Simulation summary

Within r²SCAN, a (010) slab of TaVB$_{3}$ (Cmcm) is found to have a surface energy of 3.61 J/m².
Within r2SCAN+rVV10, a (01-15) slab of InTeS$_{2}$ (R-3m) is found to have a surface energy of 0.19 J/m².
Within r2SCAN+U, the (10-10) surface of 2H-CuAlO2 (P63/mmc) is found to have a surface energy of 1.15 J/m².
Within r2SCAN+rVV10, a (010) slab of wurtz-stannite Ag$_{2}$HgGeS$_{4}$ is found to have a surface energy of 0.33 J/m².
A (12-32) slab of Tb$_{2}$RhAl$_{3}$ (R-3m) was studied in r²SCAN, where its surface energy equals 1.49 J/m².
Within r²SCAN, a (210) slab of Sc$_{3}$ZnC (Pm-3m) is found to have a surface energy of 1.61 J/m².
The (0001) surface of Zn2NiSeO6 (R3) was studied in r2SCAN+U, where its surface energy equals 0.55 J/m².
Within r²SCAN, a (100) slab of Mn$_{8}$Ir (I4/mmm) is found to have a surface energy of 1.73 J/m².
Within r²SCAN, a (110) slab of ZnMn$_{2}$Te$_{4}$ (Fd-3m) is found to have a surface energy of 0.40 J/m².
A (100) slab of Ca$_{3}$Cu$_{4}$Si$_{4}$ (Immm) was studied in r²SCAN, where its surface energy equals 1.00 J/m².
Within GGA-PBEsol, a (331) slab of Ti$_{2}$NbSn (Fm-3m) is found to have a surface energy of 2.07 J/m².
Within r²SCAN, a (101) slab of Ra$_{4}$OF$_{6}$ (P4$_{2}$/nmc) is found to have a surface energy of 0.40 J/m².
Within r²SCAN, the (100) surface of KY(SeO3)2 (Pnma) is found to have a surface energy of 0.36 J/m².
Within r²SCAN, the (102) surface of ScHf5Si4 (Amm2) is found to have a surface energy of 2.09 J/m².
Within GGA-PBEsol, a (20-3) slab of Sc$_{4}$Zn (C2/m) is found to have a surface energy of 1.33 J/m².
Within r²SCAN, a (0001) slab of ZrPd$_{3}$In$_{2}$ (P-3m1) is found to have a surface energy of 1.00 J/m².